{"formula": "Ru-Rh-Al compound RuRh5Al6", "sg": "Immm", "xc": "PET-OMat-S (machine-learned potential)", "B0 [GPa]": 193}
{"formula": "Ba2CaCu2ZnO6", "sg": "P4/mmm", "xc": "SevenNet-l3i5 (machine-learned potential)", "B0 [GPa]": 75}
{"formula": "barium strontium silicide BaSr3Si8", "sg": "P-3m1", "xc": "PBEsol", "B0 [GPa]": 59}
{"formula": "SrRuPF", "sg": "P4/nmm", "xc": "PBEsol", "B0 [GPa]": 92}
{"formula": "Y-Rh-Al compound Y4RhAl", "sg": "F-43m", "xc": "HSE06", "B0 [GPa]": 66}
{"formula": "Rh-Co compound RhCo", "sg": "I41/amd", "xc": "PET-OMat-S (machine-learned potential)", "B0 [GPa]": 70}
{"formula": "AlSiO3", "sg": "P-31m", "xc": "SevenNet-l3i5 (machine-learned potential)", "B0 [GPa]": 120}
{"formula": "AgNbSeS2", "sg": "Cmc21", "xc": "PET-OMAD-S (machine-learned potential)", "B0 [GPa]": 87}
{"formula": "simple cubic Po", "xc": "r2SCAN", "B0 [GPa]": 49}
{"formula": "InAl4N2P3", "sg": "R3m", "xc": "PBEsol", "B0 [GPa]": 103}
{"formula": "TiTaMoCo", "sg": "F-43m", "xc": "SevenNet-0 (machine-learned potential)", "B0 [GPa]": 217}
{"formula": "lutetium scandium aluminum nitride Lu3Sc3Al2N", "sg": "Fmm2", "xc": "PBEsol", "B0 [GPa]": 78}
{"formula": "Ti-In compound Ti2In3", "sg": "P4/m", "xc": "PET-OMat-S (machine-learned potential)", "B0 [GPa]": 84}
{"formula": "magnesium titanium oxide Mg6TiO8", "sg": "Fm-3m", "xc": "PBEsol", "B0 [GPa]": 140}
{"formula": "tantalum vanadium nitride TaV2N3", "sg": "R32", "xc": "PBEsol", "B0 [GPa]": 355}
{"formula": "Ti12C3ON2", "sg": "Cmm2", "xc": "MACE-MPA-0 (machine-learned potential)", "B0 [GPa]": 194}